Computed values

K2Sr(O2)2 in P-6m2
functional: DFT-r2SCAN
calculated band-gap energy: 0.5 eV

Gd2NiSb2 in P63mc
functional: DFT-r2SCAN
max. atomic moment: 7.10 μ_B
saturation magnetisation μ_0M_s: 0.00 T
magnitude of the spin polarisation of the Fermi-level density of states: 0.0 %
energy of the lowest non-ferromagnetic order relative to the ferromagnetic state: -4 meV per magnetic atom

Zn₂(NH₂)P in Cm
functional: DFT-r2SCAN
density ρ: 3.71 g cm⁻³

BaLuCuSe₃ in Cmcm
functional: DD-r2SCANH with spin-orbit coupling
calculated band-gap energy: 2.0 eV

ThZn2 in P6/mmm
functional: DFT-r2SCAN
heat of formation: -0.3 eV per atom

BaCdAsF in P4/nmm
functional: r2SCAN+rVV10
modulus of elasticity in shear: 29 GPa
modulus of elasticity in tension: 74 GPa

GdRu5Si3 in P4/nmm
functional: DFT-r2SCAN
heat of formation: -0.6 eV per atom

ZnBe₂N₂ in P3̄m1
functional: DFT-HSE06
atomic volume: 8 Å3/atom